First-principles data

With LDA, we obtain for Ca2ZnTe2S (#71) an electron band mass of 0.71 m_0. Calculations on Li2ScBiTe4 (#10) with r2SCAN (remark: doubtful) yield an electron band mass of 0.69 m_0. Calculations on RbKTe (#129) with EV93 yield an electron band mass of 0.30 m_0. With vdW-DF3-opt1, we obtain for CsGeP (#156) an electron band mass of 0.28 m_0. Calculations on Al4PAs3 (P3m1) with r2SCAN yield an electron band mass of 0.35 m_0. With GAM, we obtain for CrBr2Cl (#1) (remark: doubtful) an electron band mass of 3.17 m_0. Calculations on SrAu2O2 (#141) with r2SCAN yield an electron band mass of 0.15 m_0. With r2SCAN+D3(BJ), we obtain for CaHOAt (C2/m) an electron band mass of 0.26 m_0. With rMS-RPBEl, we obtain for BaSrAlGa3O8 (P3) an electron band mass of 0.38 m_0. With LDA, we obtain for SnZn4Se5 (I-4) an electron band mass of 0.51 m_0. With PBEsol, we obtain for SnZrI5Cl (P1) an electron band mass of 0.41 m_0. With r2SCAN+D3(BJ)-ATM, we obtain for BaSn2O3 (#15) (remark: doubtful) an electron band mass of 0.59 m_0. Calculations on Ba2Ag5BiSe3S3 (#8) with BEEF-vdW yield an electron band mass of 0.55 m_0. Calculations on TiSnPt2S7Te (#8) with r2SCAN+D3(BJ) yield an electron band mass of 0.37 m_0. Calculations on MgAg2Te2 (#164) with PBEsol (remark: doubtful) yield an electron band mass of 0.19 m_0. Calculations on Sn4TiS4Se6 (P3m1) with LDA (remark: doubtful: the gap is so narrow that the bands may be inverted) yield an electron band mass of 0.67 m_0.